Computed values

Q: What does r²SCAN on r²SCAN+rVV10 geometries give for a surface Ru atom (bonded to H and 9 Ru, and to Si of the adsorbate; 1.1 Å below the adsorbate-free surface's top heavy atom) beside reacted SiHCl3 (split into Cl2Si (on O and Ru), H (on Ru) and Cl (on Ru)) on O(2×2)/Ru(0001) surface with hcp-site O at 1/4 ML coverage (coverage 0.99 per nm²) (remark: other products may be lower)?
A: The ground-state Bader charge of Ru is -0.22 e and the Bader charge on Ru in the core-hole state, including the charge of the hole is -0.51 e.